Simulation summary

[HSE06 on r²SCAN geometries] amorphous InGaZnO4 (cooled at 270 K/ps), In atom (bonded to 4 O; 3.66 Å from the defect) at an O vacancy (charge +2; the missing O was bonded to 1 In, 1 Ga and 1 Zn; nearest metals In at 1.9 Å, Zn at 2.0 Å, Ga at 2.5 Å, Ga at 3.1 Å and Ga at 3.3 Å) (remark: such values missed their lab check, which had only other elements; a learned potential made the glass): nuclear quadrupole interaction constant C_Q(¹¹⁵In) = 297 MHz
[HSE06//r²SCAN+rVV10] Cl-passivated Si0.5Ge0.5(100)-2×1 (1 Cl/dimer atom) at an added O coverage of 0.8 atoms nm⁻², reaction 1/2 O2(g) → O(surface), 1.23 nm² cell (remark: r2SCAN+rVV10 missed its lab check on metals; a rebuilt layer, which a real surface needn't reach; one random arrangement of the alloy): mean reaction energy between zero coverage and this coverage = -3.48 eV
[HSE06] hydrogen interstitial (H_i) in a-In-Ga-Zn-O with In:Ga:Zn = 4:1:1, 174-atom sample no. 3, Fermi level at the conduction band minimum, against ½H2 (remark: a learned potential made the glass; the activation energy is too high, to judge by measurements): E_form,min + E_mig (long-range), charge +1 = 0.04 eV
[HSE06 ΔSCF on r²SCAN geometries] monoclinic zirconia (P2_1/c, monoclinic), Si_{Zr}-v_{O} pair, charge +2, on the O site with 4 Zr at 2.15 to 2.27 Å and the O site with 3 Zr at 2.05 to 2.16 Å, atom: Si with 4 O at 1.66 to 1.70 Å, part of the defect (remark: such values missed their lab check; the frozen core may make Si's shifts 10 to 20% too large): Si 2p core-level shift with respect to Si_Zr in the 0 charge state = 0.17 eV
[PW6B95-D3(BJ)//ωB97X-D3(BJ)] the gas-phase oxidative addition Ru(acac)2(CO) + NH3 → RuH(acac)2(NH2)(CO), acac: acetylacetonate (remark: the same calculation in ωB97M-V missed its lab check on activation energies): enthalpy of activation at 298 K (singlet pathway, from separated reactants) = 206.6 kJ mol⁻¹
[ωB97X-D3(BJ)] IrCl(CO)3 + SiH2 → Ir(SiH2Cl)(CO)3 (insertion, gas phase): r_Ir–Cl (broken bond, product geometry) = 3.65 Å, product Mayer bond order for the broken iridium–chlorine bond = 0.02, Ir–Si internuclear separation for the product's new bond = 2.42 Å, MBO of the newly formed Ir–Si bond in the product = 0.73, Si–Cl internuclear separation for the product's new bond = 2.08 Å, MBO of the newly formed Si–Cl bond in the product = 1.08
[LAK on r²SCAN geometries] non-crystalline In–Ga–Zn oxide with [In]:[Ga]:[Zn] = 1:1:2, metal with a share of the trapped electrons at an O vacancy (charge 0) (remark: such values missed their lab check; a learned potential made the glass; some sites may ionize in a larger cell; most sites include a lasting rearrangement of the glass): ⁶⁷Zn QCC magnitude (C_Q), avg. of 5 sites where the metal is Zn = 22.3 MHz, smallest absolute ⁶⁷Zn quadrupole coupling constant C_Q among 5 sites occupied by Zn = 9.2 MHz, maximum magnitude of the ⁶⁷Zn quadrupolar coupling constant C_Q over 5 sites where that atom is Zn = 40.1 MHz, spread (1 s.d.) in the absolute value of the nuclear quadrupole coupling constant C_Q of ⁶⁷Zn among 5 sites where the atom is zinc = 15.3 MHz
[transition-state theory on r²SCAN+rVV10] amorphous SiO2 surface with an OH density of 4.1 nm⁻², reaction [C2H3O2]* + MoO2Cl2 → Cl* + [C2H3O2]MoO2Cl at a full inhibitor layer of acetic acid (bound by AcOH + OH* → C2H3O2* + H2O; 3.4 per nm²), 1.45 nm² cell, gas at 10 Pa (remark: not checked against measurements; a higher saddle may lie on the way; an unconfirmed saddle; one patch of a glass that a learned potential made; the slab has a lower form; with estimated vibrations): log10 of the prefactor of the reaction from the adsorbed state in s⁻¹ at 400 °C = 13.2, base-10 logarithm of the unimolecular rate constant from the adsorbed state in s⁻¹ at 400 °C = 1.4
[r²SCAN+rVV10] (Y, V) co-doped TiO2 in the α-PbO2 structure (1 Y and 1 V on Ti sites per 8 f.u.), lowest arrangement found, stress-free, space group P1 (remark: not checked against measurements; the α-PbO2-type cell is partly reconstructed; the α-PbO2-type cell's phonons weren't tested): avg. bond distance for Ti = 1.936 Å, Ti-site ECoN = 5.3, avg. bond distance for V = 1.771 Å, V-site ECoN = 4.2, avg. bond distance for Y = 2.219 Å, Y-site ECoN = 5.9
[detailed balance with unit sticking on r²SCAN+rVV10//rev-vdW-DF2] CH2CCH2 adsorbed on Si-terminated MnP-type RhSi(011) (axes b < a < c) (remark: the same calculation in rev-vdW-DF2 missed its lab check on binding energies): log10 of the desorption rate constant in s⁻¹ at 200 °C = -3.0, log10 of the desorption rate constant in s⁻¹ at 300 °C = 0.7, log10 of the desorption rate constant in s⁻¹ at 400 °C = 3.2
[scalar-relativistic MP2] Sb–Os pair (neutral atoms, isolated), lowest electronic state found, head-on collision, by centre-of-mass energy (remark: not checked against measurements; lacks spin-orbit coupling, which matters here): r_min(E = 1 eV) = 1.917 Å, r_min(E = 3 eV) = 1.856 Å, r_min(E = 10 eV) = 1.714 Å, r_min(E = 30 eV) = 1.514 Å, r_min(E = 100 eV) = 1.252 Å, r_min(E = 300 eV) = 1.002 Å
[HSE06//r²SCAN+rVV10] Si(100)-(2×1), with one H on each dimer atom, after replacing 0.8 H per nm² by I, reaction H(surface) + 1/2 I2(g) → I(surface) + 1/2 H2(g), 1.18 nm² cell (remark: r2SCAN+rVV10 missed its lab check on metals): mean reaction energy between zero coverage and this coverage = -0.81 eV
[harmonic transition-state theory on r²SCAN+rVV10//rev-vdW-DF2] fragmentation of adsorbed Ti(C2H4)(CH3)Cl2 into Ti(CH3)Cl2 and C2H4 adspecies on Al-terminated Al3Ti(110) (remark: the same calculation in rev-vdW-DF2 missed its lab check on barriers): log10(kf/s⁻¹) at 200 °C = 6.6, log10(kf/s⁻¹) at 300 °C = 7.8, log10(kf/s⁻¹) at 400 °C = 8.7
[r2SCAN] excess fluorine atom in a-W2N, in one cell, at the highest saddle of the easiest endless path, with nearby atoms W 2.07, N 2.24, N 2.27, N 2.35, W 2.49 Å away, without zero-point energy (remark: not checked against measurements; the glass itself settled at a site, which makes this unsure; a most stable site has a host atom moved to another place, and a lower one may have been missed; for H in metallic glasses such barriers are mostly above the measured ones; a learned potential made the glass): energy barrier to diffusion E_diff = 3.04 eV
[r2SCAN] In-site Mg near the a-Al2O3/a-In3GaZn2O8 interface, 2.4 Å into the amorphous In3GaZn2O8 from interface 1 (remark: one site in one model; a metastable level in HSE06; the glass itself may hold the carrier; the same calculation in HSE06 missed its lab check): (0/-1) charge transition level above the VBM of amorphous In3GaZn2O8 = 0.30 eV
[r²SCAN+rVV10] fluorinated m-HfO2(-111) with 18.3 F/nm², ligand transfer F* + SiCl4 → Cl* + SiFCl3, which hands Cl to a top Hf atom (originally bonded to 5 F and 3 O; already with 2 Cl in place of as many F; already 2.8 Å from its original site), 1.31 nm² cell (remark: this method missed its lab check on barriers; a higher saddle may lie on the way; the barrier may be largely the molecule's release from another site; the starting surface has a lower form; the surface is metastable, as it has a lower form): activation energy Ea, referenced to the adsorbed state = 1.08 eV, relative energy of the transition state, with the separated reactants as zero = 0.47 eV, reverse activation energy from the adsorbed products = 1.45 eV, highest overall barrier between any state and a later state, with the desorption step counted = 1.08 eV
[r²SCAN-D4//PBE0-D3(BJ)] gas-phase reaction Se(OtBu)2 + NH3 → Se(NH2)(OtBu) + tBuOH (remark: not checked against measurements): reaction enthalpy change, ΔH_rxn (298 K) = 0.2 kJ mol⁻¹
[r²SCAN+rVV10] AlCl3 adsorbed on the clean In0.5Ga0.5As(110) surface, coverage 0.69 per nm², intact (remark: the alloy is an ordered stand-in): shortest Cl-In bond length between adsorbate and surface = 2.74 Å, shortest Cl-Ga bond length between adsorbate and surface = 2.59 Å, shortest Al-As bond length between adsorbate and surface = 2.45 Å, largest change in d(Al–Cl) from the free to the adsorbed molecule = 0.133 Å
[HSE06 + a hydrogenic model with r²SCAN's band mass] wurtzite zinc oxide, H_{i} defect (remark: the host's gap may be too narrow): (+/0) donor level above the valence band = 2.51 eV, (+/0) donor level below the conduction band = 0.03 eV [experimental value: ZnO (P63mc): defect level below the conduction band 30 meV (for H, donor, interstitial, EPR), defect level below the conduction band 37 meV, or 0.037 eV (for H, donor, interstitial)]
[optB88-vdW//rev-vdW-DF2] COOH on EtCp-precovered Ru(0001) (1.3 EtCp/nm²), 1.59 nm² cell (remark: the same calculation in rev-vdW-DF2 missed its lab check on clean surfaces): formation energy w.r.t. H2O(g) + CH4(g) + H2(g) = 0.80 eV
[HISS] N vacancy in the near-interface region of a SiO2/Si3N4 heterostructure, 5.8 Å into the amorphous Si3N4 from interface 1, at a site bonded to 3 Si, Fermi level at the VBM of amorphous Si3N4, against N2 molecules (remark: one site in one model; probably a metastable form; not checked against measurements): defect formation energy E_f for q = -1 = 6.25 eV
[LAK on r²SCAN geometries] amorphous In-Ga-O with In:Ga = 1:1, O atom (bonded to 1 In and 2 Ga; 2.68 Å from the defect) at interstitial H (charge -1; as a hydroxyl; nearest metals Ga at 2.4 Å, In at 2.6 Å, Ga at 2.9 Å, Ga at 3.0 Å and Ga at 3.1 Å) (remark: such values missed their lab check; a learned potential made the glass; metals trap two of the electrons, and in HSE06 such forms are almost never as stable as charge +1; includes a lasting rearrangement of the glass): C_Q(¹⁷O) = 5.30 MHz
[RPBE//rev-vdW-DF2] step from cyclo[C(CHCH2)CHCHCHCH]* and O* (initial state) to cyclo[C(CHCH)CHCHCHCH]* and OH* (final state) on the Rh(111) facet (remark: not checked against measurements): ΔE of reaction with adsorbates at infinite separation = 0.42 eV
[PBEsol] Mg/O co-substituted wurtzite Al0.67Sc0.33N (4.17% of cation sites Mg, 4.17% of anion sites O), stress-free, one quasi-random Al30Sc16Mg2N46O2 cell, single domain (remark: not checked against measurements): e33 = 3.07 C m⁻², e31 = -0.83 C m⁻², e15 = -0.23 C m⁻², e31,f piezoelectric coefficient of a substrate-clamped film = -3.34 C m⁻²